With HSE06 hybrid DFT, we obtain for Ag2SnCl6 (R-3) a calculated band gap of 3.44 eV.
When La3TaO7 (Cmcm) is measured, the band gap is 4.6 eV (orthorhombic weberite). Calculations on weberite-type La3TaO7 (Cmcm) with r2SCAN meta-GGA yield a calculated band gap of 3.98 eV.
Calculations on Li3BN2 (P4_2/mnm) with HSE06 hybrid DFT yield a calculated band gap of 4.67 eV.
With HSE06 hybrid DFT, we obtain for Li2Mg3Si2 (R3m) a calculated band gap of 0.38 eV.